DFT results

2×1-reconstructed Ge(100) with each dimer atom terminated by one H, reaction Ge-H* + SiH2(NEt2)2 → Ge-SiH2(NEt2)* + HNEt2 (ligand exchange on a hydrogen-ended surface), A = 1.28 nm² per surface cell; HSE06-D3(BJ)//r2SCAN+rVV10 (remark: not checked against measurements); adsorption energy before reaction (negative if bound) -0.79 eV; reaction energy (from the separated reactants to the separated products) -0.32 eV; reaction energy (from the separated reactants to the adsorbed products, before desorption) -0.63 eV; desorption energy of the gaseous product 0.31 eV
(101) surface of α-cristobalite SiO2 with a single-silanol density of 4.9 nm⁻², etch step (*NH)2(*O)SiF + H(g) → (*NH)2SiHF + *O• (H• breaking the Si-O back bond, from the Si side; NH in place of two of the site's O neighbours), simulation cell of 1.63 nm²; RPBE//r2SCAN+rVV10 (remark: not checked against measurements); adsorption energy before reaction (negative if bound) 0.04 eV; reaction energy (from the separated reactants to the product) 1.91 eV
clean (10-10) face of beta-Si3N4, etch step COF2(g) → COF (on 1 N) + F (on 1 Si) (COF2 breaking its C-F bond), simulation cell of 1.32 nm²; rev-vdW-DF2//r2SCAN+rVV10 (remark: not checked against measurements); adsorption energy before reaction (negative if bound) -0.85 eV; reaction energy (from the separated reactants to the product) -1.93 eV